Calculated properties

FeRuP (space group Pnma) by r2SCAN => states at the Fermi level per eV per atom of its element (Fe 3d) 0.68, states at the Fermi level per eV per atom of its element (Ru 4d) 0.69, states at the Fermi level per eV per atom of its element (P 3p) 0.087
monoclinic C₁₆H₉NO₆ (space group Pc) by r²SCAN+rVV10 => electron density of states mass 4.5 m_e, effective density of conduction states at 300 K 2.4e+20 per cm³, distance to the next conduction band 0.00 eV, hole mass 4.1 m_e, hole density of states mass 3.7 m_e, effective density of valence states at 300 K 1.8e+20 per cm³
cubic Ga₄Mo (space group Im3̄m) by r2SCAN => permittivity at 633 nm (ε1) 17, permittivity at 633 nm (ε2) 12
monoclinic TcP₂O₇ (space group P2₁) by r2SCAN => field gradient Vzz (Tc) -1.09 ×10²¹ V/m², field gradient's asymmetry (Tc) 0.65, quadrupole coupling size (Tc) 3.39 MHz, highest NQR line (Tc) 0.544 MHz